DFT results

With HSE06, we obtain for the Ga-Cu pair (Ga$_{Al}$–Cu$_{i}$) in α-Al$_{2}$O$_{3}$ (R$\bar{3}$c) (remark: the host may rearrange around Ga_Al–Cu_i(-1)) a μ$_{spin}$(q = -1) of 0 μB.

With HSE06, we obtain for the Hf-H pair (Hf$_{Al}$–H$_{i}$) in wurtzite AlN (P6$_{3}$mc) a μ$_{spin}$(q = +2) of 0 μB, a μ$_{spin}$(q = 0) of 0 μB and a μ$_{spin}$(q = -1) of 1 μB.

With HSE06, we obtain for the W-Y pair (W$_{Hf}$–Y$_{Hf}$) in monoclinic HfO$_{2}$ (P2$_{1}$/c) a μ$_{spin}$(q = +1) of 0 μB, a μ$_{spin}$(q = 0) of 1 μB, a μ$_{spin}$(q = -1) of 2 μB and a μ$_{spin}$(q = -2) of 3 μB.

Calculations on the Be-vacancy pair (Be$_{Ga}$–V$_{Ga}$) in zinc-blende GaAs (F$\bar{4}$3m) with HSE06 (remark: Be_Ga–v_Ga can rearrange into a lower defect) yield a μ$_{spin}$(q = -2) of 2 μB, a μ$_{spin}$(q = -3) of 1 μB and a μ$_{spin}$(q = -4) of 0 μB.

With HSE06, we obtain for the Ga-Cu pair (Ga$_{Si}$–Cu$_{i}$) in α-quartz SiO$_{2}$ (P3$_{2}$21) a μ$_{spin}$(q = +1) of 1 μB and a μ$_{spin}$(q = 0) of 0 μB.

With HSE06, we obtain for the In-Mn pair (In$_{Ga}$–Mn$_{Ga}$) in wurtzite GaN (P6$_{3}$mc) a μ$_{spin}$(q = +2) of 2 μB, a μ$_{spin}$(q = +1) of 3 μB, a μ$_{spin}$(q = 0) of 4 μB and a μ$_{spin}$(q = -1) of 5 μB.

Calculations on the Mg-Mg pair (Mg$_{Si}$–Mg$_{Si}$) in 4H-SiC with HSE06 (remark: Mg_Si–Mg_Si can rearrange into a lower defect) yield a μ$_{spin}$(q = -3) of 1 μB.

With HSE06, we obtain for the N-Si pair (N$_{O}$–Si$_{Y}$) in cubic Y$_{2}$O$_{3}$ (Ia$\bar{3}$) a μ$_{spin}$(q = +4) of 0 μB, a μ$_{spin}$(q = +3) of 1 μB, a μ$_{spin}$(q = +2) of 0 μB, a μ$_{spin}$(q = +1) of 1 μB, a μ$_{spin}$(q = 0) of 0 μB and a μ$_{spin}$(q = -2) of 0 μB.

Calculations on Sr on Zr's site next to interstitial F in monoclinic ZrO2 (P21/c) with HSE06 (remark: Sr_Zr–F_i can rearrange into a lower defect) yield a μ$_{spin}$(q = -3) of 0 μB.

Calculations on the Al-F pair (Al$_{Hf}$–F$_{O}$) in ordered Hf$_{0.5}$Zr$_{0.5}$O$_{2}$ (Pc) (long-range-ordered alloy) with HSE06 yield a μ$_{spin}$(q = +1) of 1 μB, a μ$_{spin}$(q = 0) of 0 μB, a μ$_{spin}$(q = -1) of 1 μB and a μ$_{spin}$(q = -2) of 0 μB.

Calculations on the Si-Zr pair (Si$_{Ga}$–Zr$_{Ga}$) in beta-Ga$_{2}$O$_{3}$ with HSE06 yield a μ$_{spin}$(q = +2) of 0 μB.

With HSE06, we obtain for the Al-O pair (Al$_{Si}$–O$_{N}$) in sinoite (Si$_{2}$N$_{2}$O) a μ$_{spin}$(q = +1) of 1 μB and a μ$_{spin}$(q = 0) of 0 μB.

Calculations on N on O's site next to a vacancy of Zn in wurtzite ZnO (P63mc) with HSE06 (remark: N_O–v_Zn(+3) can rearrange into a lower defect; N_O–v_Zn can rearrange into a lower defect) yield a μ$_{spin}$(q = +3) of 0 μB.

With HSE06, we obtain for the P-vacancy pair (P$_{Si}$–V$_{N}$) in β-Si$_{3}$N$_{4}$ (P6$_{3}$/m) (remark: P_Si–v_N can rearrange into a lower defect) a μ$_{spin}$(q = +2) of 0 μB, a μ$_{spin}$(q = 0) of 0 μB and a μ$_{spin}$(q = -3) of 1 μB.

Calculations on In on Ge's site next to a vacancy of Ge in diamond-cubic Ge (Fd-3m) with HSE06 (remark: another spin is within 0.1 eV) yield a μ$_{spin}$(q = -1) of 0 μB.